BaSrPdAl (space group R3m) by PBEsol (remark: without LO-TO splitting) -> maximum zone-center phonon frequency (no LO-TO splitting) 269 1/cm